Computed values

| crystal | symmetry | case | theory | remark | result |
|---|---|---|---|---|---|
| Cs2AgSiBr5Cl | I4mm | - | PET-OMAD-S (machine-learned potential) | - | lowest ω_opt(Γ) (< 0 if imaginary) 28.52 cm^-1 |
| Nb5Ge3 | I4/mcm | - | HSE12s | - | electronic DOS in a window of about ±0.4 eV centered on the Fermi energy 0.355 states/eV per atom |
| Nb3S2Te4 | P3m1 | at 4.5 GPa | DFT (LDA) | - | electronic DOS in a window of about ±0.2 eV centered on the Fermi energy 0.980 states/eV per atom |
| Sn₂MnTe₄ | C2/m, monoclinic | ferromagnetic alignment | DFT (LDA) | - | electronic DOS in a window of about ±0.4 eV centered on the Fermi energy 0.520 states/eV per atom; spin polarisation in the vicinity of the Fermi level 4.57 %; maximum local spin moment 3.413 μB |
| LaCuO₃ | Pm-3m, cubic | pressure: 8 GPa | DFT-PBEsol | - | electronic DOS in a window of about ±0.2 eV centered on the Fermi energy 0.215 states/eV per atom |
| BaV₃O₈ | C2/m, monoclinic | (001) in-plane biaxial strain of +2% | DFT (LDA) | - | spin polarisation in the vicinity of the Fermi level 74.48 %; maximum local spin moment 0.795 μB |
| BrI | Cmcm, orthorhombic | (001) in-plane biaxial strain of -3% | rSCAN | - | electron effective mass m* 0.85 mₑ |
| CoIrF₆ | P-3, trigonal | - | GAM | - | electronic DOS in a window of about ±0.4 eV centered on the Fermi energy 0.759 states/eV per atom; spin polarisation in the vicinity of the Fermi level -45.45 %; maximum local spin moment 2.822 μB |
| ZnInPTe | R3m, rhombohedral | in the ZnInPSe lattice | MACE-MPA-0+D3(BJ) (machine-learned potential) | - | single-crystal elastic constant C44 10.19 GPa; Hill-averaged Poisson ratio 0.418; longitudinal acoustic velocity (polycrystalline average) 4.487 km s⁻¹; speed of sound (shear waves, polycrystal) 1.688 km s⁻¹; elastic Debye temperature θD 196.8 K |
| Ti₂MnIr₂NiAl₂ | P-4m2, tetragonal | - | RPA@r²SCAN | doubtful: it includes the strain energy of another functional's geometry | formation enthalpy -0.8 eV atom⁻¹ |
| TaTiNbW4Cr | R-3m | R-3m order with 100% unlike pairs | HSE12s | - | electronic DOS in a window of about ±0.4 eV centered on the Fermi energy 0.714 states/eV per atom |
| TiVN₂ | R-3m, rhombohedral | under uniaxial strain of +2.4% in the [11-20] direction | WC | - | electronic DOS in a window of about ±0.2 eV centered on the Fermi energy 0.558 states/eV per atom; ⟨vF⟩ 4.497 10⁵ m/s |
| PtPdHgIn | Pmmm | - | DFT-PBEsol | - | atomic volume 17 Å³/atom |
| Cd₃BeS₂Te₂ | Pm, monoclinic | (001) in-plane biaxial strain of +0.75% | PET-OMat-S (machine-learned potential) | - | energy relative to the unstrained structure 0.788 meV/atom; average in-plane stress (tensile positive) 0.610 GPa |
| LiNbIrAl | P-42m | - | DFT-PBEsol | - | atomic volume 15 Å³/atom |
| NiBiNO | P4/nmm, tetragonal | pressure: 6 GPa | r²SCAN+rVV10 | - | electronic DOS in a window of about ±0.2 eV centered on the Fermi energy 0.211 states/eV per atom |